Calculated properties

compound; space group; method; result
CaIrAs; Cmcm; r2SCAN; "elastic stiffness C44 41.7 GPa; elastic stiffness C55 65.0 GPa; elastic stiffness C66 63.5 GPa"
orthorhombic PrSe3Yb; Cmcm; r2SCAN+rVV10; "elastic stiffness C44 23.6 GPa; elastic stiffness C55 28.2 GPa; elastic stiffness C66 30.7 GPa"
orthorhombic Ca2O4Pt; Cmmm; r2SCAN; "elastic stiffness C44 33.4 GPa; elastic stiffness C55 61.4 GPa; elastic stiffness C66 36.5 GPa"
orthorhombic BiSc2Te; Pbcm; r2SCAN+rVV10; "elastic stiffness C11 103 GPa; elastic stiffness C12 39.1 GPa; elastic stiffness C13 50.8 GPa; elastic stiffness C22 102 GPa; elastic stiffness C23 51.4 GPa; elastic stiffness C33 119 GPa"
tetragonal CaRh2V; P4/mmm; r2SCAN; "elastic stiffness C11 208 GPa; elastic stiffness C12 83.1 GPa; elastic stiffness C13 80.8 GPa; elastic stiffness C33 205 GPa; elastic stiffness C44 46.4 GPa; elastic stiffness C66 45.1 GPa"
NaO3; Imm2; r2SCAN; "elastic stiffness C11 35.4 GPa; elastic stiffness C12 27.1 GPa; elastic stiffness C13 17.2 GPa; elastic stiffness C22 89.2 GPa; elastic stiffness C23 22.0 GPa; elastic stiffness C33 36.8 GPa"
Ag3B5O9; P212121; r2SCAN; "elastic stiffness C44 39.0 GPa; elastic stiffness C55 37.1 GPa; elastic stiffness C66 55.9 GPa"
monoclinic Br6Pb2Pd; P2_1/c; r2SCAN+rVV10; "elastic stiffness C11 40.8 GPa; elastic stiffness C12 17.6 GPa; elastic stiffness C13 26.7 GPa; elastic stiffness C22 34.9 GPa; elastic stiffness C23 26.1 GPa; elastic stiffness C33 39.4 GPa"
hexagonal CrSb2Ti6; P-62m; r2SCAN; "elastic stiffness C11 191 GPa; elastic stiffness C12 103 GPa; elastic stiffness C13 73.0 GPa; elastic stiffness C33 133 GPa; elastic stiffness C44 80.1 GPa"
CaRuZn; Imma; r2SCAN; "elastic stiffness C11 211 GPa; elastic stiffness C12 59.4 GPa; elastic stiffness C13 78.2 GPa; elastic stiffness C22 129 GPa; elastic stiffness C23 80.8 GPa; elastic stiffness C33 145 GPa"
triclinic O5V3; P-1; r2SCAN+U; "elastic stiffness C45 -1.7 GPa; elastic stiffness C46 -5.4 GPa; elastic stiffness C56 -11.6 GPa"
monoclinic Al11IrY; C2/m; r2SCAN; "elastic stiffness C11 179 GPa; elastic stiffness C12 67.3 GPa; elastic stiffness C13 74.9 GPa; elastic stiffness C22 191 GPa; elastic stiffness C23 81.9 GPa; elastic stiffness C33 125 GPa"
orthorhombic BaCuLaSeTe2; Cmcm; r2SCAN+rVV10; "elastic stiffness C11 77.3 GPa; elastic stiffness C12 32.2 GPa; elastic stiffness C13 21.8 GPa; elastic stiffness C22 62.0 GPa; elastic stiffness C23 31.2 GPa; elastic stiffness C33 90.8 GPa"
monoclinic MoNiPt6; C2/m; r2SCAN; "elastic stiffness C11 369 GPa; elastic stiffness C12 209 GPa; elastic stiffness C13 189 GPa; elastic stiffness C22 357 GPa; elastic stiffness C23 215 GPa; elastic stiffness C33 389 GPa"
cubic AgCa2Rh; Fm-3m; r2SCAN; "elastic stiffness C11 81.1 GPa; elastic stiffness C12 47.4 GPa; elastic stiffness C44 29.3 GPa"
triclinic C4H6CdClN2O4P; P-1; r2SCAN+rVV10; "elastic stiffness C45 -2.2 GPa; elastic stiffness C46 4.8 GPa; elastic stiffness C56 -2.0 GPa"
orthorhombic Bi2CaS4; Cmcm; r2SCAN+rVV10; "elastic stiffness C44 22.2 GPa; elastic stiffness C55 14.9 GPa; elastic stiffness C66 45.0 GPa"
orthorhombic Au3Ca4Ga; Pmm2; r2SCAN; "elastic stiffness C44 24.0 GPa; elastic stiffness C55 17.9 GPa; elastic stiffness C66 30.3 GPa"
monoclinic Cr5S8; C2/m; r2SCAN; "elastic stiffness C44 54.8 GPa; elastic stiffness C55 44.9 GPa; elastic stiffness C66 47.7 GPa; elastic stiffness C15 -1.5 GPa; elastic stiffness C25 -1.8 GPa; elastic stiffness C35 7.8 GPa"
Ca2ZnGa3; Cm; r2SCAN; "elastic stiffness C11 108 GPa; elastic stiffness C12 30.9 GPa; elastic stiffness C13 25.5 GPa; elastic stiffness C22 123 GPa; elastic stiffness C23 31.7 GPa; elastic stiffness C33 101 GPa"
orthorhombic CuMg14NiO16; Pmmm; r2SCAN+U; "elastic stiffness C11 309 GPa; elastic stiffness C12 106 GPa; elastic stiffness C13 102 GPa; elastic stiffness C22 322 GPa; elastic stiffness C23 98.6 GPa; elastic stiffness C33 286 GPa"
tetragonal AgN2P; I-42d; r2SCAN; "elastic stiffness C11 312 GPa; elastic stiffness C12 117 GPa; elastic stiffness C13 163 GPa; elastic stiffness C33 275 GPa; elastic stiffness C44 112 GPa; elastic stiffness C66 82.0 GPa"
hexagonal Al3CuGe2Zr3; P-62m; r2SCAN; "elastic stiffness C11 210 GPa; elastic stiffness C12 96.4 GPa; elastic stiffness C13 83.7 GPa; elastic stiffness C33 217 GPa; elastic stiffness C44 100 GPa"
tetragonal BaO7Sn2Zn2; I4/mmm; r2SCAN; "elastic stiffness C11 256 GPa; elastic stiffness C12 140 GPa; elastic stiffness C13 111 GPa; elastic stiffness C33 236 GPa; elastic stiffness C44 85.0 GPa; elastic stiffness C66 91.0 GPa"